Simulation summary

bare amorphous InGaZnO4, surface Zn atom (bonded to 3 O, and to N of the adsorbate; 1.5 Å below the adsorbate-free surface's top heavy atom) beside intact adsorbed SiMe3(NMe2), coverage 0.86 per nm²; r2SCAN ΔSCF on r2SCAN+rVV10 geometries (remark: its lab check passed, but had no case like this; one small patch, and a learned potential made the glass); EB(Zn 2p3/2) − EB(substrate Zn 2p3/2) 0.19 eV; initial-state Zn 2p3/2 chemical shift referenced to the substrate signal 0.19 eV; Zn 2p3/2 core-level shift from the substrate line (final-state part only) 0.00 eV